DFT results

[HSE] Ga2AlP2As in P3m1, No. 156, point defect S_P (site 3 of 4), 1 in 12: theoretical gap between filled and empty levels = 0.000 eV
[GGA-PBEsol] MnTiVSe4 in P1, Sn substituting for Ti, 1 in 4: theoretical gap between filled and empty levels = 0.019 eV
[LDA] ordered In0.5Ga0.5As0.75Sb0.25 in Fmm2, No. 42, point defect Ge_Sb, 1 in 4: theoretical gap between filled and empty levels = 0.000 eV
[HSE] B20 RuGe, point defect Te_Ge, 1 in 16: theoretical gap between filled and empty levels = 0.000 eV, net spin moment of the cell = 2 μB, largest spin moment on one atom = 0.408 μB
[HISS] thallium aluminum molybdate in P-3m1, No. 164, point defect V_O[0] (1-fold site), 36-atom cell: theoretical gap between filled and empty levels = 3.190 eV
[HSE] CsNaCuP in P21/m, No. 11, point defect Sn_P, 1 in 8: theoretical gap between filled and empty levels = 0.572 eV, net spin moment of the cell = 1 μB, largest spin moment on one atom = 0.157 μB
[optB88-vdW] HfSnSSe3 in P1, Bi substituting for Se (site 2 of 3), 1 in 18: theoretical gap between filled and empty levels = 0.000 eV
[r2SCAN+SOC] MgScZrIr in F-43m, No. 216, point defect Ti_Sc, 12.5% Ti: theoretical gap between filled and empty levels = 0.000 eV
[HSE] La3CrAlS7 in P63, No. 173: theoretical gap between filled and empty levels = 1.812 eV, largest spin moment on one atom = 3.598 μB
[LDA] In7GaAsSb7 in Cm, S substituting for Sb (site 1 of 7), 1 in 21: theoretical gap between filled and empty levels = 0.000 eV
[HSE] Ga2Al3N5 in R3m, neutral N vacancy (site 1 of 5), 40-atom cell: theoretical gap between filled and empty levels = 0.000 eV
[PBEsol+SOC] KTl2TaSe4 in I-42m, Cd substituting for Tl, 25% Cd: theoretical gap between filled and empty levels = 0.000 eV
[HSE] SrCa2Pt in Pnma: theoretical gap between filled and empty levels = 0.000 eV
[GGA-PBEsol] RbPt2S3 in R-3m, No. 166, point defect Ag_Pt (6-fold site), 1 in 8: theoretical gap between filled and empty levels = 0.000 eV
[LDA] Al8N7P in Cm, No. 8, point defect V_Al[0] (site 2 of 8), 32-atom cell: theoretical gap between filled and empty levels = 0.000 eV
[LDA] Al3N2P in Cm, No. 8, point defect V_P[0] (site 1 of 2), 36-atom cell (remark: doubtful: the moment doesn't fit the electron count, so bands are partly filled on this k-mesh): theoretical gap between filled and empty levels = 0.000 eV